Calculated properties

amorphous In-Zn oxide (In:Zn = 2:1), O atom (bonded to 3 In and 1 Zn; 2.97 Å from the defect) at an O vacancy (charge +2; the missing O was bonded to 3 In; nearest metals In at 2.2 Å, In at 2.4 Å, In at 2.6 Å, In at 3.2 Å and Zn at 3.3 Å) | LAK on r2SCAN geometries (remark: such values missed their lab check; a learned potential made the glass) | NQCC C_Q for ¹⁷O -2.18 MHz
amorphous InGaZnO4, O atom (bonded to 1 In, 1 Ga and 1 Zn; 2.87 Å from the defect) at an O vacancy (charge 0; the missing O was bonded to 1 Ga and 2 Zn; nearest metals Ga at 1.5 Å, Zn at 1.5 Å, Zn at 2.2 Å, Ga at 3.2 Å and Ga at 3.6 Å) | DFT-r2SCAN (remark: such values missed their lab check; a learned potential made the glass) | NQCC C_Q for ¹⁷O 5.18 MHz | η (EFG) 0.15
a-In–Ga–Zn–O with cation ratio In:Ga:Zn = 2:3:1, O atom (bonded to 1 In and 2 Ga; 2.93 Å from the defect) at interstitial H (charge -1; as H on metal; nearest metals In at 1.8 Å, Ga at 1.8 Å, Zn at 2.8 Å, Ga at 3.0 Å and In at 3.1 Å) | HSE06 on r2SCAN geometries (remark: such values missed their lab check; a learned potential made the glass; usually not the lowest form at this charge) | NQCC C_Q for ¹⁷O 3.82 MHz
a-In–Ga–Zn–O with cation ratio In:Ga:Zn = 2:1:1, O atom (bonded to 2 In and 1 Ga; 3.14 Å from the defect) at interstitial H (charge -1; as a hydroxyl; nearest metals Ga at 2.4 Å, In at 2.5 Å, In at 2.6 Å, Zn at 2.7 Å and In at 3.0 Å) | HSE06 on r2SCAN geometries (remark: such values missed their lab check; a learned potential made the glass; it may ionize in a larger cell; metals trap two of the electrons, and in HSE06 such forms are almost never as stable as charge +1) | NQCC C_Q for ¹⁷O 5.40 MHz
amorphous InZnO_x (In/Zn = 5/1), O atom (bonded to 3 In and 1 Zn; 2.88 Å from the defect) at interstitial H (charge +1; as a hydroxyl; nearest metals In at 2.4 Å, Zn at 2.5 Å, In at 2.6 Å, Zn at 2.9 Å and In at 3.2 Å) | LAK on r2SCAN geometries (remark: such values missed their lab check; a learned potential made the glass) | NQCC C_Q for ¹⁷O 1.48 MHz
amorphous InGaO_x (In/Ga = 1/1), O atom (bonded to 2 In and 1 Ga; 2.77 Å from the defect) at interstitial H (charge -1; as H on metal; nearest metals Ga at 1.6 Å, Ga at 2.5 Å, Ga at 2.5 Å, In at 2.9 Å and Ga at 3.2 Å) | HSE06 on r2SCAN geometries (remark: such values missed their lab check; a learned potential made the glass; usually not the lowest form at this charge) | NQCC C_Q for ¹⁷O 5.72 MHz
a-In–Ga–Zn–O with cation ratio In:Ga:Zn = 1:4:1, O atom (bonded to 2 In and 1 Ga at 1.89 to 2.20 Å), defect-free, quenched sample 2 | DFT-r2SCAN (remark: such values missed their lab check; a learned potential made the glass) | NQCC C_Q for ¹⁷O 5.20 MHz | η (EFG) 0.65
amorphous GaZnO_x (Ga/Zn = 2/1), O atom (bonded to 1 Ga and 2 Zn; 3.38 Å from the defect) at an O vacancy (charge +2; the missing O was bonded to 2 Ga and 1 Zn; nearest metals Zn at 2.6 Å, Ga at 2.9 Å, Ga at 3.0 Å, Ga at 3.1 Å and Ga at 3.2 Å) | DFT-r2SCAN (remark: such values missed their lab check; a learned potential made the glass) | NQCC C_Q for ¹⁷O 4.77 MHz | η (EFG) 0.70